Computed values

LiMn2F6 (space group C2) was studied in r2SCAN+U, where its total magnetic moment per atom equals 0.00 μB/atom. Ba2CuMoO6 (space group I4/mmm) was studied in HSE06, where its total magnetic moment per atom equals 0.00 μB/atom. Within PBEsol, monoclinic sodium tin sulfide (Na$_2$SnS$_3$) (space group C2/m) is found to have a total magnetic moment per atom of 0.00 μB/atom. rhombohedral La$_3$SbO$_4$(OH) (space group R3m) was studied in r2SCAN, where its total magnetic moment per atom equals 0.00 μB/atom. monoclinic Ba$_2$P$_2$Se$_6$ (barium hexaselenohypodiphosphate) (space group P2$_1$/c) was studied in r2SCAN+rVV10, where its total magnetic moment per atom equals 0.00 μB/atom. Within r2SCAN, EuRh4SbAs2 (space group P4/mmm) is found to have a total magnetic moment per atom of 0.00 μB/atom. trigonal Si$_2$CNF (space group P3m1) was studied in r2SCAN+rVV10, where its total magnetic moment per atom equals 0.00 μB/atom. trigonal manganese gallium iodide (MnGaI) (space group P$\bar{3}$m1) was studied in r2SCAN+rVV10 (remark: the magnetic order is undecided), where its total magnetic moment per atom equals 0.00 μB/atom. tetragonal BiCdO$_2$Cl (space group I4mm) was studied in r2SCAN+rVV10, where its total magnetic moment per atom equals 0.00 μB/atom. orthorhombic lithium manganese nitride (LiMnN$_2$) (space group Pna2$_1$) was studied in r2SCAN (remark: the magnetic order is undecided), where its total magnetic moment per atom equals 0.00 μB/atom. Within PBE, paradamite (Zn$_2$(AsO$_4$)(OH)) is found to have a total magnetic moment per atom of 0.00 μB/atom. tetragonal barium zirconium nitride (BaZrN$_2$) (space group P4/nmm) was studied in r2SCAN+rVV10, where its total magnetic moment per atom equals 0.00 μB/atom. Ruddlesden-Popper SrGd$_2$Al$_2$O$_7$ was studied in PBE, where its total magnetic moment per atom equals 0.00 μB/atom. orthorhombic cobalt iron sulfide (CoFe$_2$S$_6$) (space group Pnnm) was studied in r2SCAN+rVV10, where its total magnetic moment per atom equals 0.11 μB/atom. orthorhombic Re-Os compound ReOs (space group Pnma) was studied in PBE, where its total magnetic moment per atom equals 0.00 μB/atom. orthorhombic Ag$_5$SbTe$_4$ (space group Cmc2$_1$) was studied in PBE, where its total magnetic moment per atom equals 0.00 μB/atom.